Calculated properties

[r2SCAN+rVV10] hexagonal CsNiTe3 (P6_3/mmc): mass density = 5.61 g cm⁻³, cohesive energy = 3.09 eV atom⁻¹, density of states at the Fermi level = 0.213 per eV per atom
[r²SCAN] orthorhombic ZrNbP (Pnma): mass density = 6.97 g cm⁻³, E_compound − E_competing phases = -107 meV/atom, cohesive energy = 6.37 eV atom⁻¹, density of states at the Fermi level = 0.45 per eV per atom
[r2SCAN+rVV10] NaHg2O2Br (C2/c): mass density = 7.52 g cm⁻³, E_compound − E_competing phases = -18 meV/atom, cohesive energy = 2.55 eV atom⁻¹
[r²SCAN] Co2Ag15O3 (P-3m1): mass density = 9.78 g cm⁻³, E_compound − E_competing phases = 68 meV/atom, cohesive energy = 3.32 eV atom⁻¹, density of states at the Fermi level = 0.27 per eV per atom
[r2SCAN+U] monoclinic NaTi2VO6 (C2/m): mass density = 3.87 g cm⁻³, E_compound − E_competing phases = 12 meV/atom
[PBE] hexagonal RbLaO2 (P6_3/mmc): mass density = 5.28 g cm⁻³, E_compound − E_competing phases = -84 meV/atom, cohesive energy = 5.40 eV atom⁻¹
[r²SCAN] tetragonal CuMoO4 (P4_2/m): mass density = 2.71 g cm⁻³, E_compound − E_competing phases = 70 meV/atom, cohesive energy = 5.06 eV atom⁻¹
[r²SCAN] triclinic RuSi4P4 (P1): mass density = 3.70 g cm⁻³, E_compound − E_competing phases = -76 meV/atom, cohesive energy = 4.69 eV atom⁻¹